| Compound | Space group | Functional | Result |
|---|---|---|---|
| La2Mg3Rh2 | C2/m | r2SCAN meta-GGA | nearest neighbours (Mg–Rh) 2.71 Å; nearest neighbours (La–Rh) 2.95 Å |
| Tl2Ac2NpS6 | C2/m | r²SCAN+rVV10 | nearest neighbours (Np–S) 2.72 Å; nearest neighbours (Ac–S) 2.96 Å; nearest neighbours (Tl–S) 3.17 Å |
| CeCoGa | C2/m | r2SCAN meta-GGA | nearest neighbours (Ce–Co) 2.11 Å; nearest neighbours (Co–Ga) 2.49 Å |
| YMg14Sb | Amm2 | r2SCAN meta-GGA | nearest neighbours (Mg–Mg) 3.09 Å; nearest neighbours (Y–Sb) 3.14 Å |
| Sr3ZnGa2 | Cmmm | r2SCAN meta-GGA | nearest neighbours (Sr–Ga) 3.35 Å; nearest neighbours (Sr–Zn) 3.36 Å |
| SrZn2Sn2 | C2/m | r2SCAN meta-GGA | nearest neighbours (Zn–Zn) 2.61 Å; nearest neighbours (Zn–Sn) 2.71 Å; nearest neighbours (Sr–Sn) 3.41 Å |
| quadruple perovskite Cu3CdFe4O12 | - | r²SCAN+U | nearest neighbours (Cu–O) 1.85 Å; nearest neighbours (Fe–O) 1.98 Å; nearest neighbours (Cd–O) 2.62 Å |
| RbAsSe3 | P21 | r²SCAN+rVV10 | nearest neighbours (As–Se) 2.28 Å; nearest neighbours (Se–Se) 2.33 Å; nearest neighbours (Rb–Se) 3.52 Å |
| Rb2CaBrCl3 | Immm | r²SCAN+rVV10 | nearest neighbours (Ca–Cl) 2.65 Å; nearest neighbours (Ca–Br) 2.78 Å; nearest neighbours (Rb–Cl) 3.17 Å |
| FePt2Be | P4/mmm | r2SCAN meta-GGA | nearest neighbours (Pt–Be) 2.43 Å; nearest neighbours (Fe–Pt) 2.70 Å |
| CsCaNpBr6 | P-31c | r²SCAN+U | nearest neighbours (Ca–Br) 2.90 Å; nearest neighbours (Np–Br) 2.92 Å; nearest neighbours (Cs–Br) 3.65 Å |
| Cr3SCl7 | P3m1 | r²SCAN+U+rVV10 | nearest neighbours (Cr–S) 2.34 Å; nearest neighbours (Cr–Cl) 2.36 Å |
| V5WAl2 | Pbam | r2SCAN meta-GGA | nearest neighbours (V–Al) 2.57 Å; nearest neighbours (V–V) 2.59 Å; nearest neighbours (V–W) 2.61 Å |
| K2EuBe2F8 | R-3m | r2SCAN meta-GGA | nearest neighbours (Be–F) 1.54 Å; nearest neighbours (Eu–F) 2.53 Å; nearest neighbours (K–F) 2.57 Å |
| Ba8InSn2 | C2/m | r2SCAN meta-GGA | nearest neighbours (Ba–Sn) 3.48 Å; nearest neighbours (Ba–In) 3.60 Å |
| K4Tl2S5 | P-1 | r²SCAN+rVV10 | nearest neighbours (Tl–S) 2.43 Å; nearest neighbours (K–S) 3.01 Å |
| Mn2VO4 | P1 | r²SCAN+U | nearest neighbours (V–O) 1.80 Å; nearest neighbours (Mn–O) 1.91 Å |
| CsBaErO3 | Cmcm | r2SCAN meta-GGA | nearest neighbours (Er–O) 2.09 Å; nearest neighbours (Ba–O) 2.55 Å; nearest neighbours (Cs–O) 3.15 Å |
| LaNi9Zn2 | P4/mbm | r2SCAN meta-GGA | nearest neighbours (Ni–Ni) 2.32 Å; nearest neighbours (Ni–Zn) 2.63 Å; nearest neighbours (La–Ni) 2.98 Å |
| LaAu2Zn | Cmcm | r2SCAN meta-GGA | nearest neighbours (Au–Zn) 2.55 Å; nearest neighbours (La–Au) 3.28 Å |
| RaCo2(PO4)2 | R-3 | r²SCAN+U | nearest neighbours (P–O) 1.52 Å; nearest neighbours (Co–O) 2.08 Å; nearest neighbours (Ra–O) 2.91 Å |
| Y3ReO7 | C222_1 | r2SCAN meta-GGA | nearest neighbours (Re–O) 1.89 Å; nearest neighbours (Y–O) 2.21 Å |
| Fe2AlSi | P4/mmm | r2SCAN meta-GGA | nearest neighbours (Fe–Al) 2.40 Å; nearest neighbours (Fe–Si) 2.40 Å |
| CoMo2Sb2O10 | C2/c | r²SCAN+U | nearest neighbours (Mo–O) 1.70 Å; nearest neighbours (Sb–O) 1.97 Å; nearest neighbours (Co–O) 2.06 Å |